Simulation summary

| Compound | Case | Functional | Remark | 0 K dissociation energy [eV] |
|---|---|---|---|---|
| the gas-phase dissociation ZrCl3(OiPr)⁺ → ZrCl2(OiPr) + Cl⁺ | - | ωB97M-V//ωB97X-D3(BJ) | not checked against measurements | 7.89 |
| the gas-phase dissociation Mn(OH)2⁺ → Mn(OH) + OH⁺ | - | ωB97M-V//ωB97X-D3(BJ) | not checked against measurements | 8.11 |
| gas-phase dissociation Mg(OH)(OiPr)⁻ → Mg(OiPr)⁻ + OH | - | ωB97M-V//ωB97X-D3(BJ) | not checked against measurements | 3.63 |
| the gas-phase dissociation MgCl(OtBu)⁺ → Mg(OtBu) + Cl⁺ | - | ωB97M-V//ωB97X-D3(BJ) | not checked against measurements | 8.88 |
| gas-phase dissociation ZnMe(SiCl3)⁻ → Zn(SiCl3) + CH3⁻ | - | ωB97M-V//ωB97X-D3(BJ) | not checked against measurements | 3.68 |
| gas-phase dissociation SnH3(iPr)⁺ (in loosely held pieces) → SnH3 + iPr⁺ | - | ωB97M-V//ωB97X-D3(BJ) | not checked against measurements | 1.45 |
| gas-phase fragmentation of the NbCl2⁻ anion to NbCl⁻ and atomic chlorine | - | ωB97M-V//ωB97X-D3(BJ) | not checked against measurements; a ground state's spin is unsure | 5.46 |
| gas-phase dissociation i-C3F7OCH3⁻ (in loosely held pieces) → CH3OC(CF3)2 + F⁻ | parent molecule: heptafluoroisopropyl methyl ether | ωB97M-V//ωB97X-D3(BJ) | not checked against measurements | 2.06 |